Computed values

Formula, Symmetry, Method, Result
NaYPaS4, "Imma, no. 74", r2SCAN+rVV10, electron effective mass for density of states calculations 1.0 mₑ; Nc at 300 K 2.5e+19 cm⁻³; energy separation to the next conduction band of the same spin 0.00 eV; separation between the spin-up and spin-down conduction band minima 0.18 eV; hole mass 19 mₑ; valence band DOS mass 7.8 mₑ
Sn(CH3)2(SCN)2, "Pmmn, no. 59", r2SCAN+rVV10, electron effective mass for density of states calculations 1.8 mₑ; Nc at 300 K 6.2e+19 cm⁻³; gap to the next-higher conduction band 0.00 eV; hole mass 3.9 mₑ; valence band DOS mass 11 mₑ; VB effective density of states at 300 K 8.9e+20 cm⁻³
CuPtSbSe3, "P2_12_12_1, no. 19", r2SCAN, electron effective mass for density of states calculations 0.67 mₑ; Nc at 300 K 1.4e+19 cm⁻³; gap to the next-higher conduction band 0.17 eV; hole mass 0.92 mₑ; valence band DOS mass 2.7 mₑ; VB effective density of states at 300 K 1.1e+20 cm⁻³
Pd3PtS4, "P4_2/m, no. 84", r2SCAN, electron effective mass for density of states calculations 0.63 mₑ; Nc at 300 K 1.3e+19 cm⁻³; gap to the next-higher conduction band 1.88 eV; hole mass 0.93 mₑ; valence band DOS mass 2.4 mₑ; VB effective density of states at 300 K 9.3e+19 cm⁻³
Ra2Rh3O8, "P-1, no. 2", r2SCAN, electron effective mass for density of states calculations 4.4 mₑ; Nc at 300 K 2.3e+20 cm⁻³; energy separation to the next conduction band of the same spin 0.04 eV; hole mass 4.3 mₑ; valence band DOS mass 7.0 mₑ; VB effective density of states at 300 K 4.6e+20 cm⁻³
Bi2O2(SO4), "C2/c, no. 15", r2SCAN, electron effective mass for density of states calculations 0.64 mₑ; Nc at 300 K 1.3e+19 cm⁻³; gap to the next-higher conduction band 0.75 eV; hole mass 1.8 mₑ; valence band DOS mass 3.0 mₑ; VB effective density of states at 300 K 1.3e+20 cm⁻³
SrCoWO6, C2, r2SCAN+U, electron effective mass for density of states calculations 14 mₑ; Nc at 300 K 1.4e+21 cm⁻³; energy separation to the next conduction band of the same spin 0.17 eV; hole mass 4.5 mₑ; valence band DOS mass 3.5 mₑ; VB effective density of states at 300 K 1.7e+20 cm⁻³
paracostibite cobalt antimony sulfide, -, r2SCAN, electron effective mass for density of states calculations 1.2 mₑ; Nc at 300 K 3.3e+19 cm⁻³; gap to the next-higher conduction band 0.04 eV; hole mass 0.61 mₑ; valence band DOS mass 1.7 mₑ; VB effective density of states at 300 K 5.7e+19 cm⁻³